Computed values

rVV10 predicts that CdZn3S2Se2 (R3m) (remark: doubtful: it includes the strain energy of another functional's geometry) has an energy of formation of -0.73 eV per atom.

DFT-PBEsol predicts that ScBi2AlO6 (R3) has an energy of formation of -2.19 eV per atom.

r²SCAN+D3(BJ) gives MgZn<sub>2</sub>Se<sub>3</sub> (magnesium zinc selenide) (P3m1) (remark: doubtful: it includes the strain energy of another functional's geometry) an energy of formation of -1.03 eV per atom.

MS2 predicts that HfSnO<sub>4</sub> (hafnium tin oxide) (P4/mmm) (remark: doubtful: it includes the strain energy of another functional's geometry) has an energy of formation of -2.65 eV per atom.

PET-OMAD-S (machine-learned potential) gives InGa<sub>2</sub>PAs<sub>2</sub> (P3m1) an energy of formation of -0.26 eV per atom.

rSCAN gives VCoSi (vanadium cobalt silicide) (F-43m) an energy of formation of -0.55 eV per atom.

MACE-MPA-0 (machine-learned potential) gives TiSn<sub>2</sub>Se<sub>6</sub> (titanium tin selenide) (P-3m1) (remark: doubtful: it includes the strain energy of another functional's geometry) an energy of formation of -0.55 eV per atom.

PET-MAD-S 1.6+D3(BJ) (machine-learned potential) predicts that TaNbP<sub>2</sub> (tantalum niobium phosphide) (C2) has an energy of formation of -1.11 eV per atom.

MACE-MPA-0+D3(BJ) (machine-learned potential) predicts that In<sub>3</sub>P<sub>2</sub>As (P6<sub>3</sub>mc) has an energy of formation of -0.18 eV per atom.

DFT-PBE gives RbVF3 (Pm-3m) an energy of formation of -2.61 eV per atom.

DFT-PBEsol gives SnSi<sub>4</sub>Ge<sub>5</sub> (Cm) an energy of formation of 0.04 eV per atom.

SCAN predicts that In<sub>2</sub>AsSb (P-4m2) has an energy of formation of -0.24 eV per atom.